Computed values

amorphous InGaZnO4 quenched at 3 K/ps, O atom (bonded to 1 In and 2 Ga at 1.86 to 2.13 Å), quenched, defect-free, sample ID 7 by r²SCAN with semicore states (remark: such values missed their lab check; a learned potential made the glass) => C_Q (e²qQ/h) of ¹⁷O 5.93 MHz